{"formula": "monoclinic Pb2Sn2S3Se", "sg": "Pm", "xc": "PBEsol", "mean separation ⟨d⟩ between lead and its 6 closest neighbors [Å]": 2.973}
{"formula": "Sr2Pb4Sb3As", "sg": "Cm", "xc": "r²SCAN", "mean separation ⟨d⟩ between lead and its 6 closest neighbors [Å]": 3.365}
{"formula": "monoclinic CdPbSe2", "sg": "C2/m", "xc": "PBEsol", "mean separation ⟨d⟩ between lead and its 6 closest neighbors [Å]": 3.013, "mean separation ⟨d⟩ between cadmium and its 6 closest neighbors [Å]": 2.864}
{"formula": "SnPb2O6", "sg": "C2/m", "xc": "r²SCAN", "mean separation ⟨d⟩ between lead and its 6 closest neighbors [Å]": 2.183, "mean separation ⟨d⟩ between tin and its 6 closest neighbors [Å]": 2.079}